Calculated properties

CaF$_{2}$(110)/single-layer MoS$_{2}$ by r2SCAN+rVV10 (remark: an idealized interface; this method failed its lab check) -> ion-clamped inverse interfacial capacitance C$_{i}$⁻¹ 9.9 m²/F, interface contribution to EOT (frozen ions) 3.4 Å
film of WS$_{2}$(0001) on Cu$_{3}$TaS$_{4}$(110) by r2SCAN+rVV10 with HSE06 band edges -> valence band offset (film relative to the substrate) -0.23 eV, conduction band offset (film relative to the substrate) -1.57 eV
P-62m Pd2Si(0001) on F-43m BP(111)B by r2SCAN+rVV10 (remark: this method failed a lab check: work of separation) -> interface separation energy 2.70 J/m²
film of Mo$_{3}$Ge(110) on trigonal SiO$_{2}$(01$\bar{1}$1) by r2SCAN+rVV10 with HSE06 band edges (remark: this method failed a lab check: a barrier's change between two metals on one substrate) -> barrier height Φ$_{Bn}$ 2.83 eV, barrier height Φ$_{Bp}$ 5.04 eV
PrMg$_{2}$(111)/cubic HfO$_{2}$(111) by r2SCAN+rVV10 -> shortest distance across the interface 2.16 Å, interfacial dipole energy -0.17 eV
PdCu$_{3}$(100)/BiGaO$_{3}$(001) by r2SCAN+rVV10 (remark: this method failed a lab check: work of separation) -> interface separation energy 1.16 J/m²
AgGaTe$_{2}$(101)/ZnSnSb$_{2}$(101), fit 2 by r2SCAN+rVV10 -> interface separation work (W$_{sep}$) 0.68 J/m², minimum film–substrate interatomic distance 2.62 Å, dipole at the interface 0.42 eV
film of ZnSnP$_{2}$(110) on Ga$_{2}$AsP(100) [zincblende (110)] by HSE06 (remark: not checked against measurements) -> valence band offset (film relative to the substrate) -0.13 eV, conduction band offset (film relative to the substrate) -0.18 eV
Y$_{2}$C(10$\bar{1}$4)/monoclinic HfZrO$_{4}$(001) [ferroelectric hafnia (100)] by r2SCAN+rVV10 (remark: this method failed a lab check: work of separation) -> interface separation energy 2.31 J/m²
single-layer MoSe$_{2}$ channel with an a-BO$_{1.09}$N$_{0.27}$ dielectric by dielectric-dependent PBE0 (remark: a learned potential made the glass; this method failed its lab check) -> calculated insulator band gap 8.369 eV
Fe$_{3}$Al(110)/AlInP$_{2}$(100) [zincblende (110)] by r2SCAN+rVV10 -> shortest distance across the interface 2.27 Å, interfacial dipole energy 0.39 eV
a-ZrO$_{2}$–crystalline IrPt interface, interfacial oxygen 2 nm⁻² by r2SCAN with HSE06 band edges (remark: a learned potential made the glass; doubtful) -> barrier height Φ$_{Bp}$ 2.556 eV
SrPd$_{5}$(0001)/TiS$_{2}$(0001) by r2SCAN+rVV10 -> shortest distance across the interface 2.35 Å, interfacial dipole energy -1.88 eV
AlSb/In$_{0.4375}$Ga$_{0.5625}$As$_{0.0625}$Sb$_{0.9375}$ heterojunction, pseudomorphic on GaSb(001) by HSE06 with spin–orbit coupling -> conduction band offset (second layer relative to the first layer) -0.639 eV, valence band offset (first layer relative to the second layer) -0.523 eV, calculated band gap of the first layer 1.456 eV, calculated band gap of the second layer 0.294 eV
Ag(111) on BaF2(110) (fluorite structure) by r2SCAN+rVV10 (remark: this method failed a lab check: a work of adhesion's change between two substrates) -> work of interfacial separation per unit area 0.36 J/m², effective work of adhesion min(W$_{sep}$, 2γ_metal) 0.36 J/m², contact angle (CA) 135 °
film of GaAs(110) on AlInAs$_{2}$(100) [zincblende (110)], fit 3 by r2SCAN+rVV10 with HSE06 band edges (remark: this method missed its lab check) -> valence band offset (film relative to the substrate) 0.21 eV, conduction band offset (film relative to the substrate) 0.12 eV